First-principles data

## monoclinic Cd6Se5Te (Pm), gallium substitutional on cadmium (site 5 of 6), substituted fraction x = 1/12
DFT-HSE06 results
calculated widest gap near the Fermi level: 0.739 eV
calculated gap between filled and empty levels: 0.000 eV